Calculated properties

crystal, space group, system, functional, remark, result
PtZr2S3Se3, P3m1, -, rVV10, doubtful: the gap is so narrow that the bands may be inverted, m_e* 0.57 m_e
Cs2ZnTiTe4, I-42m, -, DFT-HSE06, without LO-TO splitting, highest optical phonon frequency at Γ 272 cm^-1
Ba2Br5, Ibam, under biaxial strain of -2.25% in the (001) plane, DFT-PBEsol, without LO-TO splitting, highest optical phonon frequency at Γ 151 cm^-1
Mg2BN2I, C2/c, -, SCAN+rVV10, -, hole effective mass (harmonic mean over directions) 1.320 m_e